DFT results

| Crystal | Space group | System | Theory | Remark | Result |
|---|---|---|---|---|---|
| Ti3Hf3Al2C4 | P-3m1 | on the lattice of Ti3Nb3Al2C4 | PBEsol | - | density of states within about 0.4 eV of the Fermi energy 0.282 states/eV per atom |
| Cs₄Co₂O₅ | C2/c, no. 15 | - | PBE+U | - | magnetic moment 0.00 μB/atom |
| dolomite-type CaB₂SnO₆ | - | at 6 GPa | HSE06@PBE | - | calculated E_g 6.17 eV |
| bismuth scandate | R-3c, no. 167 | - | r2SCAN | - | calculated E_g 2.34 eV |
| Ga2AsBi | P-4m2 | -2.25% biaxial strain in the (110) plane, other dimensions held | HSE06 | - | calculated minimum direct band gap 0.180 eV |
| Sn2ZnS3 | P3m1 | - | PBE | - | calculated E_g 0.99 eV |
| Zn₂Bi | P6/mmm, no. 191 | - | PBE | - | mean Fermi velocity ⟨v_F⟩ 11.38 10⁵ m/s |
| ordered Mg₀.₂₅Zn₀.₇₅O | P3m1, no. 156 | -3% uniaxial strain along [0001] | PBE | without LO-TO splitting | highest optical phonon frequency at Γ 569 1/cm |
| ordered ZrGe₀.₅Si₀.₅O₄ | Cmm2, no. 35 | - | HSE03 | - | calculated E_g 4.04 eV |
| HfV | R-3m, no. 166 | - | LDA | - | electronic DOS g(E_F) 1.904 states/eV per atom; mean Fermi velocity ⟨v_F⟩ 3.541 10⁵ m/s |
| ordered Ta₀.₅Nb₀.₅P | P-6m2, no. 187 | - | PBEsol | - | volumetric mass density 8.976 g cm⁻³; average distance from each atom to its closest neighbor 2.520 Å; a 3.287 Å; unit-cell parameter c 19.92 Å; ⟨d⟩ from the P site to its 6 NNs 2.521 Å |
| InGa2As3 | Imm2 | -0.5% biaxial strain in the (010) plane | GFN1-xTB (tight binding) | - | wavenumber of the lowest-lying optical phonon at the Brillouin zone centre (negative if imaginary) 36.21 1/cm |
| Hf₄CN₃ | C2/m, no. 12 | started as C2/m (form 2) | r2SCAN+rVV10 | - | calculated E_g 0.00 eV |
| Al2PAs | P3m1 | - | PET-OMAD-S (machine-learned potential) | - | ΔE_f -0.49 eV/atom |
| RbInSe | Cmcm | - | PBE | - | volumetric mass density 4.588 g cm⁻³; average distance from each atom to its closest neighbor 3.343 Å; a 6.128 Å; lattice constant b 9.492 Å; unit-cell parameter c 6.952 Å; ⟨d⟩ from the In site to its 2 NNs 3.358 Å |
| MgBe₃O₄ | P3m1, no. 156 | - | MACE-MPA-0 (machine-learned potential) | - | mean atomic volume 8.3 Å3/atom |